formula; space group; theory; remark; result
InAgMg; F-43m; DFT (LDA); -; formation energy -0.2 eV/atom
CoNiGe2Si2; R-3m; vdW-DF-C09; doubtful: it includes the strain energy of another functional's geometry; formation energy -0.3 eV/atom
GaIn6LuN8; P3m1; r2SCAN+SOC; doubtful: it includes the strain energy of another functional's geometry; formation energy -0.3 eV/atom
PbF3; Fm-3m; DFT (r2SCAN); -; "mean electronic relative permittivity 2.679; long-wavelength refractive index (mean over directions) 1.637; birefringence (extraordinary less ordinary index) 0.000"